First-principles data

hybrid DFT (HSE06) gives N substituting for O (site 3 of 3) in CuTiO3 [P-1] (1 in 18) (remark: doubtful) a calculated widest gap near the Fermi level of 1.725 eV. DFT (r2SCAN) predicts that a neutral silver-on-tin antisite in orthorhombic scandium silver tin sulfide ScAgSnS<sub>4</sub> [Imma, #74] (28-atom supercell) has a mean outward shift of the defect site's first shell of neighbours of -0.004 Å and a largest shift of a host atom of 0.062 Å. hybrid DFT (HSE06) predicts that thorium-site cerium in a sheet of H<sub>2</sub>S<sub>2</sub>SeTh<sub>2</sub> (25% Ce-doped) (remark: doubtful) has an ionization energy of 7.88 eV. DFT (r2SCAN) gives the (101) surface of Ti3CoZn2 [P4/mmm] (11.5 Å film) (remark: doubtful) a work function of 3.73 eV. DFT-PBEsol gives a (010)-oriented surface of monoclinic Al<sub>2</sub>As<sub>3</sub>Ga<sub>3</sub>Sb<sub>2</sub> [Cm, #8] (thickness t = 4.1 Å) an ionization energy of 5.17 eV. SOGGA gives neutral interstitial lanthanum in orthorhombic La-Hf-Co compound LaHfCo<sub>10</sub> [Pmmm, #47] (24-atom supercell) a density of states within about 0.4 eV of the Fermi level of 1.368 states/eV per atom, a spin polarisation near the Fermi level of -60.33 %, a net spin moment of the cell of 23.81 μB and a largest spin moment on one atom of 1.514 μB. HISS+SOC predicts that beta-dichromium nitride has a density of states within about 0.4 eV of the Fermi level of 0.286 states/eV per atom. DFT (r2SCAN) gives a thin film exposing the (001) face of Co-Pt compound CoPt (approximately 7 Å thick, with Pd on the outermost Pt sites) a density of states within about 0.2 eV of the Fermi level of 0.936 states/eV per atom, a spin polarisation near the Fermi level of -64.93 % and a largest spin moment on one atom of 2.037 μB. DFT (r2SCAN) gives Pd substituting for Si in alpha-quartz SiO2 [P3221] (1 in 18) a substitution energy of 11.81 eV. HSEsol gives lanthanum-site strontium in tetragonal Ca-Mg-La compound Ca<sub>2</sub>Mg<sub>3</sub>La [P4/mmm, #123] (1/4 substitution) a density of states within about 0.4 eV of the Fermi level of 0.759 states/eV per atom. HISS+SOC gives a (110)-oriented surface of cubic Li-Sc-Pd-Sn compound LiScPdSn [F-43m, #216] (thickness t = 9.1 Å) (remark: doubtful: it includes the strain energy of another functional's geometry) a surface energy of 1.17 J/m². DFT-PBEsol predicts that tetragonal CsKLu<sub>2</sub>OP<sub>2</sub> [I4mm, #107] has a volume of 25.4 Å³ per atom.